Computed values

1. gas-phase dissociative ionization e⁻ + Hf(NMe2)2(OEt) → Hf(NMe2)2⁺ + OEt + 2 e⁻: ωB97M-V//ωB97X-D3(BJ) (remark: not checked against measurements; a structure keeps a stray imaginary mode) thermochemical threshold energy at 0 K 10.69 eV
2. the gas-phase dissociative ionization e⁻ + PCl2(NEtMe) → PCl(NEtMe) + Cl⁺ + 2 e⁻: ωB97M-V//ωB97X-D3(BJ) (remark: not checked against measurements) thermochemical threshold energy at 0 K 16.55 eV
3. the gas-phase dissociative electron attachment e⁻ + V(OH)2 → V(OH) + OH⁻: r2SCAN-D4//ωB97X-D3(BJ) (remark: not checked against measurements) thermochemical threshold energy at 0 K 3.44 eV
4. gas-phase dissociative ionization e⁻ + CuCp(PMe3) → Cu(PMe3) + Cp⁺ + 2 e⁻: ωB97M-V//ωB97X-D3(BJ) (remark: not checked against measurements) thermochemical threshold energy at 0 K 12.04 eV
5. the gas-phase dissociative ionization e⁻ + CuHF → CuH⁺ + F + 2 e⁻: r2SCAN-D4//ωB97X-D3(BJ) (remark: not checked against measurements) thermochemical threshold energy at 0 K 12.97 eV
6. PF3⁻ + Ag DEA channel of gaseous Ag(PF3): ωB97M-V//ωB97X-D3(BJ) (remark: not checked against measurements) thermochemical threshold energy at 0 K 0.40 eV
7. gas-phase ion-pair formation e⁻ + ZnEt(OH) → Zn(OH)⁻ + C2H5⁺ + e⁻: PBE0-D3(BJ)//ωB97X-D3(BJ) (remark: not checked against measurements) thermochemical threshold energy at 0 K 9.54 eV
8. gas-phase dissociative ionization e⁻ + Hf(EtCp) → Hf + EtCp⁺ + 2 e⁻: ωB97M-V//ωB97X-D3(BJ) (remark: not checked against measurements; an atom's spin-orbit lowering may be too small; a ground state's spin is unsure) thermochemical threshold energy at 0 K 12.08 eV
9. gas-phase dissociative electron attachment e⁻ + Hf(OEt)2 → Hf(OEt) + OEt⁻: r2SCAN-D4//ωB97X-D3(BJ) (remark: not checked against measurements) thermochemical threshold energy at 0 K 3.35 eV
10. dissociative electron attachment to gas-phase SiH3OO yielding SiH3O⁻ + O, parent molecule: silylperoxyl radical: PBE0-D3(BJ)//ωB97X-D3(BJ) (remark: not checked against measurements) thermochemical threshold energy at 0 K -0.39 eV
11. gas-phase ion-pair formation e⁻ + CF3CF=CHF → CF3CFCH⁺ (rearranged) + F⁻ + e⁻, parent molecule: (Z)-1,2,3,3,3-pentafluoropropene: CCSD(T)//ωB97X-D3(BJ) (remark: not checked against measurements) thermochemical threshold energy at 0 K 9.81 eV
12. gas-phase dissociative ionization e⁻ + SiMe3(iPr) → SiMe2(iPr)⁺ + CH3 + 2 e⁻: ωB97M-V//ωB97X-D3(BJ) (remark: not checked against measurements) thermochemical threshold energy at 0 K 9.98 eV
13. process GaF2Cl(g) + e⁻ → GaFCl(g) + F⁺(g) + 2e⁻: ωB97M-V//ωB97X-D3(BJ) (remark: not checked against measurements) thermochemical threshold energy at 0 K 22.54 eV
14. the gas-phase dissociative ionization e⁻ + BMe2(NH2) → BMe2 + NH2⁺ + 2 e⁻: PBE0-D3(BJ)//ωB97X-D3(BJ) (remark: not checked against measurements) thermochemical threshold energy at 0 K 16.76 eV
15. the gas-phase dissociative ionization e⁻ + In(CF3)2 → In(CF3) + CF3⁺ + 2 e⁻: PBE0-D3(BJ)//ωB97X-D3(BJ) (remark: not checked against measurements) thermochemical threshold energy at 0 K 9.92 eV
16. electron-induced heterolytic cleavage SnHBr2 → SnBr2⁺ + H⁻ in the gas phase: CCSD(T)//ωB97X-D3(BJ) (remark: not checked against measurements) thermochemical threshold energy at 0 K 9.87 eV
17. gas-phase dissociative electron attachment e⁻ + Me2SO → CH3SO⁻ + CH3, parent molecule: dimethyl sulfoxide: PBE0-D3(BJ)//ωB97X-D3(BJ) (remark: not checked against measurements) thermochemical threshold energy at 0 K 1.31 eV
18. dissociative electron attachment to gas-phase CrI yielding I⁻ and Cr: r2SCAN-D4//ωB97X-D3(BJ) (remark: not checked against measurements) thermochemical threshold energy at 0 K -0.41 eV
19. gas-phase DEA channel GaH2(OH) + e⁻ → GaH2 + OH⁻: B2GP-PLYP-D3(BJ)//ωB97X-D3(BJ) (remark: not checked against measurements) thermochemical threshold energy at 0 K 2.89 eV
20. the gas-phase dissociative ionization e⁻ + BMeF → BF + CH3⁺ + 2 e⁻: r2SCAN-D4//ωB97X-D3(BJ) (remark: not checked against measurements) thermochemical threshold energy at 0 K 12.51 eV
21. electron-induced heterolytic cleavage NO3 → NO2⁺ + O⁻ in the gas phase, parent molecule: the neutral radical of the nitrato ligand: B2GP-PLYP-D3(BJ)//ωB97X-D3(BJ) (remark: not checked against measurements) thermochemical threshold energy at 0 K 10.02 eV
22. the gas-phase dissociative ionization e⁻ + AlCl2(OH) → AlCl(OH)⁺ + Cl + 2 e⁻: ωB97M-V//ωB97X-D3(BJ) (remark: not checked against measurements) thermochemical threshold energy at 0 K 12.54 eV
23. the gas-phase dissociative ionization e⁻ + GaMe2(CF3) → GaMe(CF3)⁺ + CH3 + 2 e⁻: PBE0-D3(BJ)//ωB97X-D3(BJ) (remark: not checked against measurements) thermochemical threshold energy at 0 K 10.13 eV
24. Se(SH)⁺ formation from gas-phase SeCl(SH) (e⁻ + SeCl(SH) → Se(SH)⁺ + Cl + 2e⁻): CCSD(T)//ωB97X-D3(BJ) (remark: not checked against measurements; a ground state's spin is unsure) thermochemical threshold energy at 0 K 11.45 eV